First-principles data

δ-Ni2Al3, +2% [0001] uniaxial strain
functional: GGA-PBEsol
phonon resistivity ρph perpendicular to c at T = 300 K: 4.778 μΩ cm
c-axis resistivity due to electron-phonon scattering at 300 K: 6.886 μΩ cm
electron-phonon coupling constant λ: 0.139
electron mean free path at 300 K: 28.17 nm